Computed values

1. Pt5AgSi (P4/mmm), (101) top surface, current in that plane and perpendicular to [010], single crystal with fully diffuse surfaces: r²SCAN + a Boltzmann size-effect model (remark: not checked against measurements; its bulk resistivity comes from a calculation that missed its lab check) film resistivity ρ at t = 5 nm, T = 295 K 23.9 micro-ohm cm, film resistivity ρ at t = 10 nm, T = 295 K 19.1 micro-ohm cm, film resistivity ρ at t = 20 nm, T = 295 K 16.7 micro-ohm cm
2. decomposition of adsorbed SiCl$_{2}$N(C(CH$_{3}$)(NCH$_{3}$))(CH$_{3}$) to adsorbed N,N'-dimethylacetamidinate and adsorbed SiCl$_{2}$ over Si-terminated NiSi$_{2}$(111), Me-amd: N,N'-dimethylacetamidinate: harmonic transition-state theory on r²SCAN+rVV10//rev-vdW-DF2 (remark: the same calculation in rev-vdW-DF2 missed its lab check on barriers) 200 °C forward rate constant, log10(k/s⁻¹) 3.5, 300 °C forward rate constant, log10(k/s⁻¹) 5.2, 400 °C forward rate constant, log10(k/s⁻¹) 6.4, log10(k$_{rev}$/s⁻¹) at 300 °C, per site at unit coverages 6.4
3. loss of a neutral Cl atom from gaseous AlCl⁻ to give Al⁻: ωB97M-V//ωB97X-D3(BJ) (remark: not checked against measurements; more diffuse functions might bind the anion more) D(0 K) 4.99 eV
4. Ti$_{5}$P$_{3}$ (Pnma, No. 62): r²SCAN+rVV10//rev-vdW-DF2 (remark: not checked against measurements) enthalpy of formation at 298 K from solid Ti and black phosphorus (harmonic approximation) -1.252 eV atom⁻¹
5. gas-phase ion-pair formation e⁻ + InMe2(NCO) → InMe2⁺ + NCO⁻ + e⁻: B2GP-PLYP-D3(BJ)//ωB97X-D3(BJ) (remark: not checked against measurements) thermodynamic threshold (T = 0 K) 6.49 eV
6. gas-phase reaction Al(nBu)Cl2 → AlCl2 + nBu: r²SCAN-D4//PBE0-D3(BJ) (remark: not checked against measurements) BDE_298 307.0 kJ/mol
7. dissociation of adsorbed CH$_{3}$C into adsorbed CH$_{3}$ and adsorbed atomic carbon on the Si-terminated (111) surface of C54 TiSi$_{2}$: rev-vdW-DF2 C–C distance at the transition state (breaking bond) 2.06 Å, imaginary frequency of the transition state (magnitude, rigid slab) 477 1/cm, Q$_{ads}$^TS (Bader, net) -2.15 e, zero-point energy correction to the forward activation energy -0.07 eV
8. Ru(0001)-(2×2) with 0.25 ML of O in hcp sites, surface Ru atom (bonded to 9 Ru, and to O of the adsorbate; 1.2 Å below the adsorbate-free surface's top heavy atom) beside intact adsorbed acetylacetone (enol), coverage 0.99 per nm²: r²SCAN ΔSCF on r²SCAN+rVV10 geometries (remark: its lab check passed, but had no case like this) Ru 3d5/2 binding energy (referenced to the Fermi level, calibrated to one measured line) 279.71 eV, ΔE$_{B}$(Ru 3d5/2) relative to the substrate line -0.28 eV, initial-state part of BE(Ru 3d5/2) − BE(substrate Ru 3d5/2) -0.23 eV, Ru 3d5/2 core-level shift from the substrate line (final-state part only) -0.05 eV
9. w-AlN:In with In at 8.33% of cation sites, filling adjacent (0001) cation layers successively, stress-free, Al44In4N48 cell, single domain: LDA (remark: the same calculation in r2SCAN+rVV10 missed its lab check) d$_{33}$ 5.7 pm/V, d$_{31}$ -2.5 pm/V, d$_{15}$ -3.7 pm/V, substrate-clamped piezoelectric response d33,f along c 4.21 pm/V
10. clean (110) surface of molybdenum, Ta atom (in C8H24N4Ta; bonded to 4 N, and to 2 Mo of the surface) of reacted Ta(NMe2)5 (split into C8H24N4Ta (on Mo) and C2H6N (on Mo)), coverage 0.89 per nm²: r²SCAN ΔSCF on r²SCAN+rVV10 geometries (remark: not checked against measurements; other products may be lower; less sure for a transition metal in a compound) core-level Ta 4f7/2 binding-energy shift (relative to Ta bonded to 5 N in gaseous Ta(NMe2)5, after adding the adsorbate-free surface's work function) -1.09 eV, initial-state part of the Ta 4f7/2 shift (relative to Ta bonded to 5 N in gaseous Ta(NMe2)5, after adding the adsorbate-free surface's work function) 1.56 eV, final-state (screening) part of the Ta 4f7/2 shift (relative to Ta bonded to 5 N in gaseous Ta(NMe2)5, after adding the adsorbate-free surface's work function) -2.65 eV
11. amorphous Al$_{2}$O$_{3}$ with 7.2 OH per 100 Å² of surface, (dimethylamino)dimethyl(octyl)silane adsorbed, 2.22 nm² cell, gas at 10 Pa: transition-state theory on r²SCAN+rVV10 (remark: not checked against measurements; crowded by its periodic images; one patch of a glass that a learned potential made; the slab has a lower form) log10 of the equilibrium site occupancy (fraction of sites) by the intact molecule at 250 °C, neglecting reactions -3.0
12. W(110) at a terrace loading of 3.5 F/nm², etch step *WF4 + *F → WF5(g) (the W is an adatom, and takes F from the terrace), 1.13 nm² cell: r²SCAN+rVV10 (remark: not checked against measurements; the open-shell product is less sure; the reference surface isn't in its lowest form; the surface rearranged as it relaxed) ΔE$_{rxn}$ (to separated products) 5.08 eV, energy change on desorption of the gaseous product 4.34 eV, E$_{des}$ (from the most stable adsorbed form found) 4.44 eV